Simulation summary

| formula | symmetry | method | wavelength (dip in reflectance) [nm] | reflectance (dip in reflectance) [%] |
|---|---|---|---|---|
| GdMg2 | Fd-3m | r²SCAN | 470 | 48 |
| Ti5MoRh4 | P4/mmm | r²SCAN | 450 | 47 |
| Mg2ZnIn | P4/mmm | r²SCAN | 630 | 73 |
| HfZrPd4In2 | P-6m2 | r²SCAN | 710 | 26 |